Computed values

With r²SCAN, with a core hole, we obtain for Ba<sub>8</sub>Fe<sub>7</sub>GaSi<sub>4</sub>O<sub>28</sub> in P2 (element: O) a mean O 1s BE (with core hole) of 529.86 eV and a largest O 1s core-level shift between any two sites of 3.93 eV.